Simulation summary

Task: estimate the DFT-r2SCAN result for CaSe₃ in Pc.
Answer: conduction-band effective mass 0.28 m_0

Q: What does PBEsol+SOC give for FrAgHgS₂ in I4̄m2 (remark: doubtful: the gap is so narrow that the bands may be inverted)?
A: The conduction-band effective mass is 0.09 m_0.

Task: estimate the DFT-HSE06 result for Co₂SiGe₂ in P3̄m1.
Answer: DOS near E_F (about ±0.2 eV) 0.281 states/eV per atom

Q: What does DFT-HSE06 give for Cd2Zn2Se3Te in R3m?
A: The calculated E_g^dir is 1.330 eV and the hole eff. mass (directional harmonic avg.) is 0.290 m_0.